Relaxed structures from a DFT study of interstitial Pd at the Lomer edge dislocation in Si (Fd-3m)

They can include metastable forms and reference structures, such as a clean host or a free molecule. Learned potentials proposed many of the starting structures, and made any amorphous part.

The defect in the dipole's cell (PdSi560), relaxed in r2SCAN:
561
Lattice="19.118 -19.3038 -1.9265 19.1181 19.3038 1.9234 0 0 15.3992" pbc="T T T"
Si 19.205 -17.245 0.001
Si 21.22 -15.861 0
Si 17.395 -15.838 0.001
Si 15.889 -11.686 -0.004
Si 19.628 -11.738 -0.001
Si 23.471 -11.726 -0.001
Si 12.125 -11.561 -0.004
Si 25.45 -10.359 0
Si 10.194 -10.293 -0.003
Si 14.047 -10.296 -0.003
Si 17.779 -10.322 -0.002
Si 21.55 -10.342 -0.001
Si 8.277 -6.472 -0.001
Si 12.115 -6.472 -0.002
Si 15.824 -6.311 -0.001
Si 19.527 -6.193 -0.001
Si 23.397 -6.163 0
Si 31.315 -6.064 0.024
Si 27.371 -6.022 -0.003
Si 10.196 -5.237 -0.001
Si 6.496 -5.022 0
Si 13.897 -5.022 -0.001
Si 17.573 -4.814 -0.002
Si 21.389 -4.801 -0.002
Si 25.291 -4.737 0.007
Si 33.369 -4.744 0.004
Si 29.379 -4.607 0.018
Si 9.003 -1.242 -0.001
Si 11.384 -1.243 0
Si 5.419 -0.761 0.001
Si 14.965 -0.761 0
Si 1.554 -0.705 0.002
Si 18.827 -0.703 0
Si 22.687 -0.658 0
Si 35.928 -0.664 0.001
Si 32.008 -0.554 -0.004
Si 26.485 -0.483 0.044
Si 18.855 -18.589 1.925
Si 17.581 -14.483 1.925
Si 21.397 -14.491 1.925
Si 19.532 -13.104 1.924
Si 23.397 -13.128 1.925
Si 15.818 -13.003 1.918
Si 10.196 -9.013 1.922
Si 14.048 -9.012 1.922
Si 17.779 -8.986 1.923
Si 21.55 -8.952 1.924
Si 25.453 -8.923 1.925
Si 29.318 -8.919 1.928
Si 8.265 -7.747 1.924
Si 12.126 -7.747 1.923
Si 15.891 -7.624 1.923
Si 19.623 -7.562 1.923
Si 23.467 -7.565 1.925
Si 27.381 -7.47 1.924
Si 10.194 -3.991 1.924
Si 6.586 -3.72 1.925
Si 13.802 -3.721 1.924
Si 17.381 -3.458 1.923
Si 21.203 -3.432 1.923
Si 25.142 -3.339 1.929
Si 33.479 -3.341 1.925
Si 29.313 -3.094 1.902
Si 8.506 -2.475 1.924
Si 11.882 -2.476 1.925
Si 4.992 -2.095 1.926
Si 15.395 -2.095 1.924
Si 19.186 -2.048 1.924
Si 23.038 -2.011 1.923
Si 35.582 -2.017 1.925
Si 27.015 -1.876 1.915
Si 31.582 -1.895 1.921
Si 7.941 1.901 1.926
Si 12.443 1.9 1.926
Si 3.943 2.027 1.927
Si 16.439 2.028 1.926
Si 20.292 2.063 1.926
Si 34.531 2.102 1.926
Si 30.984 2.439 1.899
Si 27.624 2.464 1.926
Si 10.191 3.118 1.927
Si 6.047 3.349 1.926
Si 14.335 3.349 1.927
Si 18.278 3.444 1.926
Si 22.081 3.496 1.937
Si 25.699 3.717 1.917
Si 32.907 3.698 1.91
Si 29.314 3.977 1.909
Si 8.258 7.493 1.927
Si 12.13 7.491 1.928
Si 16.036 7.575 1.927
Si 19.874 7.572 1.926
Si 23.612 7.627 1.923
Si 27.381 7.746 1.92
Si 10.195 8.936 1.928
Si 14.059 8.94 1.929
Si 17.953 8.964 1.926
Si 21.723 8.989 1.924
Si 25.458 9.01 1.922
Si 23.688 12.994 1.923
Si 16.132 13.133 1.932
Si 19.989 13.109 1.926
Si 18.13 14.499 1.926
Si 21.939 14.49 1.924
Si 24.053 2.144 1.952
Si 19.203 -17.245 3.85
Si 21.219 -15.862 3.849
Si 17.392 -15.841 3.849
Si 15.887 -11.689 3.845
Si 19.628 -11.738 3.849
Si 23.47 -11.725 3.849
Si 12.125 -11.563 3.845
Si 10.196 -10.294 3.847
Si 14.047 -10.297 3.846
Si 17.777 -10.324 3.847
Si 21.55 -10.342 3.849
Si 8.275 -6.472 3.849
Si 12.114 -6.472 3.848
Si 15.823 -6.311 3.848
Si 19.525 -6.194 3.848
Si 23.39 -6.163 3.85
Si 27.351 -6.021 3.849
Si 10.194 -5.237 3.849
Si 6.493 -5.021 3.849
Si 13.896 -5.023 3.849
Si 17.573 -4.814 3.848
Si 21.387 -4.803 3.848
Si 29.311 -4.551 3.845
Si 9.003 -1.242 3.849
Si 11.384 -1.243 3.85
Si 14.97 -0.762 3.849
Si 18.838 -0.705 3.849
Si 22.707 -0.661 3.849
Si 35.911 -0.664 3.849
Si 31.968 -0.547 3.848
Si 16.775 0.674 3.849
Si 20.645 0.718 3.849
Si 24.51 0.777 3.849
Si 34.102 0.766 3.848
Si 30.5 1.232 3.844
Si 25.611 5.022 3.841
Si 33.007 5.008 3.836
Si 29.314 5.226 3.837
Si 23.681 6.311 3.845
Si 27.396 6.467 3.842
Si 31.231 6.465 3.842
Si 21.728 10.323 3.849
Si 25.461 10.294 3.847
Si 23.618 11.682 3.848
Si 22.125 15.846 3.849
Si 20.318 17.255 3.85
Si 25.45 -10.359 3.85
Si 31.276 -6.024 3.851
Si 25.281 -4.736 3.852
Si 33.343 -4.736 3.851
Si 5.415 -0.762 3.851
Si 1.546 -0.706 3.851
Si 26.644 -0.542 3.851
Si 7.548 0.55 3.851
Si 12.837 0.549 3.85
Si 3.608 0.673 3.851
Si 28.117 1.233 3.852
Si 10.192 4.58 3.852
Si 6.171 4.748 3.851
Si 14.213 4.747 3.852
Si 18.104 4.815 3.851
Si 21.909 4.84 3.859
Si 8.232 6.045 3.852
Si 12.153 6.044 3.853
Si 16.105 6.174 3.853
Si 19.962 6.212 3.855
Si 14.071 10.363 3.863
Si 17.961 10.351 3.853
Si 16.047 11.735 3.856
Si 19.885 11.744 3.851
Si 12.152 11.808 3.869
Si 18.303 15.871 3.851
Si 18.854 -18.589 5.774
Si 17.58 -14.485 5.773
Si 21.398 -14.49 5.774
Si 19.531 -13.105 5.773
Si 23.398 -13.128 5.775
Si 15.821 -12.999 5.773
Si 10.195 -9.013 5.771
Si 14.048 -9.012 5.771
Si 17.778 -8.987 5.772
Si 21.548 -8.952 5.774
Si 25.449 -8.923 5.775
Si 29.311 -8.914 5.777
Si 8.264 -7.747 5.773
Si 12.125 -7.747 5.772
Si 15.89 -7.624 5.773
Si 19.621 -7.563 5.773
Si 23.465 -7.564 5.775
Si 27.375 -7.469 5.776
Si 10.193 -3.991 5.774
Si 6.585 -3.72 5.774
Si 13.803 -3.721 5.774
Si 17.383 -3.458 5.773
Si 21.207 -3.433 5.773
Si 25.154 -3.337 5.775
Si 33.468 -3.339 5.775
Si 29.311 -3.1 5.778
Si 8.505 -2.475 5.774
Si 11.882 -2.476 5.774
Si 4.989 -2.095 5.775
Si 15.396 -2.095 5.774
Si 19.19 -2.049 5.774
Si 23.047 -2.015 5.773
Si 35.574 -2.017 5.774
Si 27.048 -1.888 5.774
Si 31.572 -1.893 5.775
Si 7.94 1.9 5.776
Si 12.444 1.9 5.775
Si 3.941 2.026 5.776
Si 16.443 2.027 5.775
Si 20.298 2.061 5.774
Si 24.092 2.109 5.772
Si 34.523 2.1 5.772
Si 27.619 2.478 5.771
Si 30.999 2.472 5.767
Si 10.192 3.118 5.776
Si 6.046 3.349 5.776
Si 14.337 3.349 5.776
Si 18.282 3.443 5.775
Si 22.105 3.471 5.773
Si 25.697 3.724 5.768
Si 32.92 3.717 5.769
Si 29.311 3.988 5.767
Si 8.258 7.493 5.778
Si 12.129 7.491 5.779
Si 16.038 7.572 5.781
Si 19.872 7.577 5.776
Si 23.616 7.625 5.769
Si 27.385 7.743 5.768
Si 10.194 8.936 5.779
Si 14.061 8.934 5.785
Si 17.951 8.966 5.778
Si 21.726 8.987 5.772
Si 25.461 9.008 5.77
Si 23.684 12.995 5.772
Si 16.116 13.141 5.777
Si 19.98 13.112 5.775
Si 18.118 14.501 5.775
Si 21.933 14.49 5.774
Si 19.204 -17.245 7.698
Si 21.22 -15.861 7.698
Si 17.393 -15.84 7.698
Si 15.889 -11.685 7.698
Si 19.627 -11.739 7.698
Si 23.471 -11.724 7.7
Si 12.126 -11.559 7.696
Si 25.45 -10.356 7.702
Si 10.195 -10.293 7.697
Si 14.048 -10.295 7.697
Si 17.779 -10.322 7.698
Si 21.549 -10.343 7.698
Si 8.275 -6.472 7.698
Si 12.114 -6.472 7.697
Si 15.822 -6.311 7.698
Si 19.524 -6.195 7.698
Si 23.391 -6.162 7.699
Si 27.349 -6.021 7.704
Si 31.274 -6.022 7.707
Si 10.194 -5.237 7.698
Si 6.493 -5.022 7.699
Si 13.896 -5.023 7.698
Si 17.572 -4.815 7.698
Si 21.387 -4.804 7.698
Si 25.281 -4.733 7.701
Si 33.341 -4.735 7.701
Si 29.309 -4.554 7.71
Si 9.003 -1.242 7.699
Si 11.384 -1.243 7.699
Si 5.414 -0.762 7.7
Si 14.97 -0.762 7.699
Si 1.545 -0.706 7.7
Si 18.839 -0.705 7.698
Si 22.709 -0.66 7.697
Si 35.909 -0.663 7.698
Si 26.649 -0.536 7.694
Si 31.966 -0.541 7.698
Si 7.548 0.549 7.7
Si 12.837 0.549 7.7
Si 3.608 0.672 7.7
Si 16.776 0.673 7.699
Si 20.646 0.717 7.698
Si 24.512 0.778 7.695
Si 34.1 0.769 7.697
Si 28.114 1.246 7.697
Si 30.498 1.24 7.693
Si 10.192 4.58 7.702
Si 6.171 4.748 7.701
Si 14.213 4.747 7.701
Si 18.105 4.813 7.7
Si 21.913 4.835 7.689
Si 25.606 5.028 7.692
Si 33.012 5.015 7.697
Si 29.314 5.233 7.694
Si 8.231 6.045 7.702
Si 12.152 6.043 7.703
Si 16.106 6.171 7.703
Si 19.965 6.208 7.695
Si 23.678 6.315 7.694
Si 27.394 6.47 7.694
Si 31.233 6.468 7.694
Si 21.725 10.324 7.696
Si 25.459 10.294 7.695
Si 14.056 10.379 7.704
Si 17.954 10.356 7.701
Si 16.038 11.742 7.702
Si 19.881 11.745 7.699
Si 23.616 11.682 7.696
Si 12.13 11.835 7.706
Si 22.122 15.846 7.699
Si 18.297 15.871 7.7
Si 20.313 17.254 7.699
Si 18.861 -18.588 9.623
Si 17.58 -14.484 9.623
Si 21.397 -14.491 9.624
Si 19.531 -13.105 9.623
Si 23.397 -13.129 9.624
Si 15.82 -13 9.624
Si 10.195 -9.013 9.622
Si 14.048 -9.012 9.622
Si 17.779 -8.986 9.623
Si 21.548 -8.953 9.623
Si 25.452 -8.919 9.629
Si 29.314 -8.912 9.629
Si 8.264 -7.747 9.623
Si 12.125 -7.747 9.622
Si 15.89 -7.624 9.623
Si 19.622 -7.562 9.623
Si 23.464 -7.565 9.623
Si 27.381 -7.461 9.634
Si 10.194 -3.991 9.623
Si 6.585 -3.721 9.623
Si 13.802 -3.722 9.623
Si 17.381 -3.458 9.623
Si 21.204 -3.433 9.622
Si 25.148 -3.334 9.625
Si 33.474 -3.338 9.625
Si 29.312 -3.084 9.636
Si 8.506 -2.475 9.623
Si 11.882 -2.476 9.624
Si 4.991 -2.095 9.625
Si 15.395 -2.095 9.623
Si 19.187 -2.048 9.623
Si 23.04 -2.013 9.622
Si 35.579 -2.016 9.623
Si 27.031 -1.876 9.624
Si 31.579 -1.889 9.625
Si 7.94 1.9 9.625
Si 12.443 1.9 9.625
Si 3.942 2.027 9.625
Si 16.439 2.027 9.623
Si 20.293 2.062 9.621
Si 24.063 2.136 9.597
Si 34.527 2.101 9.622
Si 27.616 2.482 9.621
Si 30.993 2.46 9.626
Si 10.191 3.118 9.626
Si 6.046 3.349 9.625
Si 14.335 3.349 9.625
Si 18.279 3.443 9.624
Si 22.088 3.488 9.612
Si 25.692 3.728 9.616
Si 32.915 3.711 9.623
Si 29.312 3.987 9.62
Si 8.258 7.494 9.627
Si 12.128 7.493 9.627
Si 16.034 7.577 9.625
Si 19.874 7.572 9.621
Si 23.611 7.629 9.618
Si 27.381 7.747 9.618
Si 10.193 8.94 9.629
Si 14.056 8.943 9.627
Si 17.953 8.963 9.623
Si 21.722 8.989 9.62
Si 25.458 9.011 9.62
Si 23.684 12.995 9.622
Si 16.114 13.142 9.627
Si 19.98 13.112 9.624
Si 18.117 14.501 9.625
Si 21.932 14.49 9.623
Si 19.204 -17.245 11.549
Si 21.22 -15.862 11.548
Si 17.393 -15.84 11.548
Si 15.889 -11.686 11.548
Si 19.627 -11.738 11.548
Si 23.47 -11.726 11.549
Si 12.124 -11.56 11.547
Si 25.45 -10.359 11.55
Si 10.194 -10.293 11.547
Si 14.048 -10.296 11.547
Si 17.779 -10.322 11.548
Si 21.55 -10.342 11.549
Si 8.276 -6.472 11.548
Si 12.114 -6.472 11.547
Si 15.823 -6.311 11.548
Si 19.525 -6.193 11.548
Si 23.391 -6.164 11.546
Si 10.195 -5.237 11.548
Si 6.495 -5.022 11.548
Si 13.896 -5.023 11.548
Si 17.572 -4.814 11.548
Si 21.387 -4.801 11.549
Si 25.281 -4.737 11.547
Si 33.363 -4.74 11.548
Si 9.003 -1.242 11.548
Si 11.383 -1.243 11.549
Si 5.417 -0.761 11.549
Si 14.966 -0.762 11.548
Si 1.552 -0.705 11.549
Si 18.828 -0.704 11.547
Si 22.689 -0.658 11.543
Si 35.921 -0.663 11.546
Si 26.548 -0.471 11.493
Si 7.549 0.55 11.55
Si 12.835 0.55 11.549
Si 3.611 0.673 11.55
Si 16.77 0.675 11.548
Si 20.634 0.719 11.547
Si 24.456 0.82 11.515
Si 34.11 0.768 11.545
Si 28.097 1.238 11.544
Si 30.486 1.209 11.545
Si 18.103 4.815 11.548
Si 21.911 4.836 11.543
Si 25.6 5.033 11.537
Si 33.01 5.014 11.547
Si 29.311 5.238 11.541
Si 16.104 6.174 11.55
Si 19.963 6.209 11.547
Si 23.673 6.319 11.543
Si 27.39 6.473 11.543
Si 31.232 6.47 11.544
Si 21.727 10.322 11.546
Si 25.459 10.294 11.545
Si 17.96 10.35 11.548
Si 16.045 11.736 11.548
Si 19.884 11.743 11.548
Si 23.617 11.682 11.546
Si 22.124 15.846 11.548
Si 18.3 15.871 11.549
Si 20.316 17.254 11.548
Si 27.363 -6.007 11.563
Si 31.288 -6.023 11.554
Si 29.339 -4.538 11.563
Si 31.989 -0.549 11.55
Si 10.192 4.58 11.551
Si 6.171 4.748 11.55
Si 14.212 4.747 11.55
Si 8.232 6.045 11.551
Si 12.152 6.044 11.551
Si 14.061 10.376 11.552
Si 12.138 11.831 11.557
Si 18.864 -18.588 13.475
Si 17.58 -14.485 13.473
Si 21.397 -14.491 13.474
Si 19.531 -13.105 13.473
Si 23.397 -13.129 13.474
Si 15.819 -13.001 13.472
Si 10.195 -9.013 13.472
Si 14.048 -9.011 13.472
Si 17.78 -8.985 13.473
Si 21.55 -8.951 13.473
Si 25.452 -8.923 13.474
Si 29.317 -8.917 13.476
Si 8.264 -7.747 13.473
Si 12.126 -7.747 13.472
Si 15.891 -7.623 13.473
Si 19.623 -7.561 13.473
Si 23.468 -7.564 13.473
Si 27.381 -7.472 13.476
Si 10.196 -3.992 13.473
Si 6.591 -3.722 13.474
Si 13.801 -3.722 13.473
Si 17.374 -3.458 13.473
Si 21.185 -3.429 13.473
Si 25.095 -3.358 13.476
Si 33.579 -3.358 13.474
Si 29.572 -3.157 13.524
Si 8.509 -2.476 13.473
Si 11.882 -2.476 13.474
Si 5.001 -2.095 13.475
Si 15.391 -2.094 13.473
Si 19.175 -2.046 13.473
Si 23.017 -2.011 13.471
Si 35.636 -2.02 13.474
Si 31.715 -1.926 13.474
Si 26.757 -1.718 13.465
Si 7.941 1.901 13.475
Si 12.442 1.9 13.475
Si 3.943 2.027 13.475
Si 16.438 2.028 13.474
Si 20.291 2.064 13.472
Si 24.065 2.134 13.462
Si 34.527 2.101 13.471
Si 27.603 2.495 13.45
Si 30.984 2.46 13.455
Si 10.191 3.118 13.475
Si 6.046 3.349 13.475
Si 14.335 3.349 13.475
Si 18.277 3.445 13.474
Si 22.088 3.486 13.469
Si 25.682 3.738 13.464
Si 32.911 3.706 13.47
Si 29.308 3.99 13.464
Si 8.258 7.493 13.477
Si 12.13 7.492 13.476
Si 16.036 7.575 13.475
Si 19.874 7.573 13.473
Si 23.612 7.627 13.471
Si 27.38 7.746 13.469
Si 10.195 8.938 13.478
Si 14.059 8.94 13.476
Si 17.953 8.964 13.475
Si 21.723 8.988 13.472
Si 25.457 9.01 13.471
Si 23.687 12.994 13.471
Si 16.128 13.134 13.471
Si 19.986 13.109 13.472
Si 18.127 14.5 13.474
Si 21.937 14.49 13.473
Pd 28.803 -1.129 14.415
Si 7.55 0.55 15.4
Si 12.834 0.55 15.4
Si 3.613 0.673 15.401
Si 16.768 0.675 15.399
Si 20.631 0.72 15.399
Si 24.43 0.849 15.424
Si 34.123 0.772 15.402
Si 28.068 1.249 15.366
Si 30.484 1.194 15.356
Si 10.192 4.58 15.401
Si 6.171 4.748 15.4
Si 14.213 4.747 15.401
Si 18.104 4.815 15.4
Si 21.912 4.834 15.399
Si 25.603 5.027 15.396
Si 33.008 5.012 15.393
Si 29.309 5.233 15.39
Si 8.232 6.045 15.401
Si 12.153 6.044 15.401
Si 16.105 6.174 15.401
Si 19.964 6.209 15.399
Si 23.675 6.316 15.398
Si 27.39 6.471 15.394
Si 31.23 6.467 15.394
Si 21.727 10.323 15.398
Si 25.459 10.294 15.396
Si 14.064 10.373 15.401
Si 17.959 10.352 15.4
Si 16.045 11.739 15.401
Si 19.884 11.745 15.399
Si 23.617 11.682 15.397
Si 12.142 11.825 15.404
Si 22.14 15.844 15.398
Si 18.34 15.865 15.4
Si 20.339 17.254 15.399
